First-principles data

We ran r2SCAN on Mn substituting for Ru in RuB2 (space group Pmmn) (1 in 8) and found that its substitution energy E_sub is 0.1 eV.

We ran PBE+D3(BJ) on P_Se in CdI2-type hafnium(IV) selenide (1 in 18) (remark: doubtful) and found that its substitution energy E_sub is 1.7 eV.

We ran PBEsol on Ga_Si (site 3 of 4) in ordered TiSi0.875Ge0.125 (space group C2/m, no. 12) (1 in 14) and found that its substitution energy E_sub is 0.3 eV.

When Si_Sb in hexagonal GST-225 (space group P-3m1, no. 164) (1 in 8) is calculated with optB88-vdW (remark: doubtful: it includes the strain energy of another functional's geometry), the substitution energy E_sub is 0.7 eV.

When W_Hf in tetragonal hafnium(II) hydride (1 in 16) is calculated with PBEsol, the substitution energy E_sub is 2.8 eV.

When Sn_Sb in lead metaantimonate (space group P-31m, no. 162) (1 in 12) is calculated with r2SCAN+rVV10, the substitution energy E_sub is 0.8 eV.

We ran vdW-DF2 on Ga_Si in GeSi2O6 (space group C2, no. 5) (1 in 8) (remark: doubtful: it includes the strain energy of another functional's geometry) and found that its substitution energy E_sub is 5.2 eV.

We ran PET-MAD-S 1.6 (machine-learned potential) on Cd_Zn (12-fold site) in gamma-Ag5Zn8 (1 in 16) and found that its substitution energy E_sub is 0.1 eV.

We ran LDA on Cl_B in AlB2-type yttrium diboride (space group P6/mmm, no. 191) (under -1% of biaxial strain in the (0001) plane, 1 in 16) (remark: doubtful: it includes the strain energy of another functional's geometry) and found that its substitution energy E_sub is 0.2 eV.

We ran PBE on Ta_Ti in Na2CuTiS4 (space group P-6m2, no. 187) (1 in 4) (remark: doubtful: it includes the strain energy of another functional's geometry) and found that its substitution energy E_sub is 0.6 eV.

We ran LAK on Bi_Te in HgZnSeTe (space group R3m, no. 160) (1 in 7) (remark: doubtful: it includes the strain energy of another functional's geometry) and found that its substitution energy E_sub is 1.4 eV.

When Si_Al in ordered Sc0.5Al0.5N (space group R-3m, no. 166) (1 in 8) is calculated with PBE (remark: doubtful), the substitution energy E_sub is 1.5 eV.

When Cl_O (3-fold site) in manganite (HMnO2) (1 in 16) is calculated with PBEsol, the substitution energy E_sub is 3.1 eV.

We ran r2SCAN on Cl substituting for C in Zr2CN (space group P4/mmm) (1 in 8) and found that its substitution energy E_sub is 1.6 eV.

When Ge substituting for In (site 1 of 4) in In4AlSb5 (space group Cm) (1 in 12) is calculated with MACE-MPA-0 (machine-learned potential), the substitution energy E_sub is 0.8 eV.

We ran r2SCAN+SOC on Ti_Ta in TaWMo (space group I4mm, no. 107) (1 in 9) (remark: doubtful: it includes the strain energy of another functional's geometry) and found that its substitution energy E_sub is 0.1 eV.